Li3BiSe3 (R3c)
functional: r²SCAN+rVV10
ρ: 4.93 g cm⁻³
energy relative to competing phases: 63 meV atom⁻¹
crystal binding energy relative to isolated atoms: 3.23 eV atom⁻¹

A15 Ta₃Ge (Pm3̄n, cubic)
functional: r²SCAN
volume per atom: 17.0 Å^3/atom

cubic ScMg₃Pt₄ (Im3̄m, cubic)
functional: r²SCAN
volume per atom: 16.1 Å^3/atom

hexagonal Zr₅CdPb₃ (P6₃/mcm, hexagonal)
functional: r²SCAN
volume per atom: 22.7 Å^3/atom

orthorhombic AgO (silver monoxide) (Cccm, orthorhombic)
functional: r²SCAN+rVV10
enthalpy of formation: -0.17 eV atom⁻¹
measured: AgO (P21/c): formation enthalpy -12.15 kJ/mol (298 K)

CoIrP (F-43m)
functional: r²SCAN
r2SCAN square-wire resistivity ρ (w = 8 nm, T = 300 K): 14.0 μΩ·cm

monoclinic Na₅PrW₄O₁₆ (P2/m, monoclinic)
functional: HSE
remark: 4f levels left out
calculated band gap Eg: 6.09 eV

orthorhombic RaSrSi (Pnma, orthorhombic), gap: own, wavelength: 589, thickness: 500
functional: r²SCAN
Δn(589 nm): 0.367

K2ZnSiSe4 (I-42m)
functional: r²SCAN
volume per atom: 25.9 Å^3/atom

tetragonal LuAgBi₂ (P4/nmm, tetragonal)
functional: anisotropic Eliashberg theory in PBEsol
anisotropic Eliashberg Tc: 0.0 K

rhombohedral LiBi(CO₃)₂ (R3̄, rhombohedral), gap: HSE06, wavelength: 589, thickness: 500
functional: r²SCAN with spin-orbit coupling, by independent particles and with the shift to HSE06's gap, at long wavelengths
static refractive index (independent-particle approximation with spin-orbit coupling): 1.96
independent-particle birefringence in the long-wavelength limit including SOC: 0.246

orthorhombic Ni₂PtGa₃ (Cmmm, orthorhombic)
functional: r²SCAN
net magnetic moment μ: 0.00 Bohr magnetons per atom

orthorhombic Ag₂CrO₄ (silver(I) chromate) (Fddd, orthorhombic)
functional: r²SCAN+rVV10
net magnetic moment μ: 0.00 Bohr magnetons per atom

trigonal SrMg₅SbAs₃ (P3m1, trigonal)
functional: r²SCAN+rVV10, averaged at 300 K
mean hole effective mass mh*: 0.93 mₑ

rhombohedral NaAlS₂ (R3̄m, rhombohedral)
functional: r²SCAN+rVV10
electron DOS mass: 1.01 mₑ
effective electron mass mn* in the direction of lowest mass: 0.34 mₑ
heaviest principal electron mass: 0.88 mₑ
splitting between the lowest and next conduction bands at the conduction band minimum: 2.00 eV
hole DOS mass: 5.75 mₑ
lowest hole effective mass in any crystal direction: 0.80 mₑ

hexagonal LuCo₃B₂ (P6/mmm, hexagonal)
functional: r²SCAN+rVV10
net magnetic moment μ: 0.05 Bohr magnetons per atom

tetragonal ZrSiTe (zirconium silicon telluride) (P4/nmm, tetragonal), wavelength: 633, thickness: 10
functional: PBE, from the optical spectrum
plasma frequency ωp of the free electrons: 3.33 eV

orthorhombic BaThO₃ (barium thorium oxide) (Imma, orthorhombic)
functional: r²SCAN
total (electronic + ionic) dielectric constant: 26.2

tetragonal NbNi₂Si₂ (I4/mmm, tetragonal)
functional: r²SCAN, from the Fermi surface
average plasma frequency ωp: 3.70 eV

triclinic Ba₂AgF₇ (P1̄, triclinic)
functional: evGW0 from r²SCAN
minimum direct band gap (evGW0): 4.45 eV

LiRhPtAl (F-43m)
functional: phonons alone in PBEsol, at 300 K
electronic mean free path ℓ at T = 300 K: 37.5 nm

orthorhombic Ag₂SrSiSe₄ (I222, orthorhombic)
functional: r²SCAN
net magnetic moment μ: 0.00 Bohr magnetons per atom

tetragonal CaPaP₂ (I4₁/amd, tetragonal)
functional: r²SCAN
enthalpy of formation: -1.43 eV atom⁻¹

orthorhombic CaMgAg₄ (Cmmm, orthorhombic)
functional: r²SCAN
volume per atom: 20.9 Å^3/atom